DFT results

Q: What does r2SCAN+rVV10 give for the D8m W<sub>5</sub>Si<sub>3</sub> (110)/rhombohedral NiS (11-20) interface?
A: The work of separation is 3.03 J/m², the shortest distance across is 2.25 Å and the contact potential is -0.85 eV.

Q: What does r2SCAN+rVV10 give for the face-centered cubic Pd (100)/α-CaF<sub>2</sub> (111) interface (remark: this method failed a lab check: work of separation)?
A: The work of separation is 0.58 J/m².

Q: What does r2SCAN+rVV10 give for P63/mmc Ti2AlC(0001) on Fm-3m MgO(100)?
A: The shortest distance across is 2.39 Å and the interface dipole is 2.84 eV.

Q: What does r2SCAN+rVV10 give for C2/c ZrMo2O8(001) on P21/c SrNb2O6(010)?
A: The work of separation is 0.83 J/m², the shortest distance across is 1.95 Å and the interface dipole is 0.74 eV.

Task: estimate the r2SCAN+rVV10 with HSE06 band edges result for a film of hexagonal CdS (11-20) on trigonal GeO<sub>2</sub> (10-11).
Answer: valence offset (film less substrate) 2.40 eV and conduction offset (film less substrate) -0.84 eV

Q: What does HSE06 + SOC give for the In<sub>0.5</sub>Ga<sub>0.5</sub>As<sub>0.4375</sub>P<sub>0.5625</sub>/In<sub>0.125</sub>Al<sub>0.1875</sub>Ga<sub>0.6875</sub>As heterojunction, pseudomorphic on GaAs(001)?
A: The electron barrier from the first layer into the second is 0.086 eV, the hole barrier from the first layer into the second is -0.097 eV, the calculated first layer's gap is 1.394 eV and the calculated second layer's gap is 1.384 eV.

Q: What does r2SCAN+rVV10 with HSE06 band edges give for a film of tetragonal CrO<sub>2</sub> (110) on cubic BP (110) (remark: this method failed a lab check: a barrier's change between two metals on one substrate)?
A: The electron barrier is 1.10 eV and the hole barrier is 0.85 eV.

Q: What does HSE06 + SOC give for In0.0625Al0.9375As0.8125P0.1875/In0.5Al0.1875Ga0.3125P on AlAs(001)?
A: The electron barrier from the first layer into the second is 0.169 eV, the hole barrier from the first layer into the second is 0.015 eV, the calculated first layer's gap is 1.967 eV and the calculated second layer's gap is 2.151 eV.

Q: What does r2SCAN+rVV10 give for the trigonal BiPO<sub>4</sub> (0001)/tetragonal XeF<sub>2</sub> (110) interface?
A: The work of separation is 0.34 J/m², the shortest distance across is 2.52 Å and the interface dipole is 1.66 eV.

Task: estimate the r²SCAN result for a Ti<sub>5</sub>Sn<sub>3</sub>/AlGaSb<sub>2</sub> (110) Schottky contact.
Answer: interface energy 0.52 J/m²

Q: What does HSE06 + SOC give for In0.3125Ga0.6875As0.375Sb0.625/In0.5Al0.4375Ga0.0625As0.4375Sb0.5625 on GaSb(001)?
A: The electron barrier from the first layer into the second is 0.339 eV, the hole barrier from the first layer into the second is 0.254 eV, the calculated first layer's gap is 0.262 eV and the calculated second layer's gap is 0.855 eV.

Task: estimate the r²SCAN result for amorphous Hf<sub>0.7</sub>Al<sub>0.3</sub>O<sub>1.35</sub>N<sub>0.34</sub> deposited on Si (remark: a learned potential made the glass; this method failed its lab check).
Answer: insulator density 7.747 g/cm³ and insulator's optical permittivity 4.285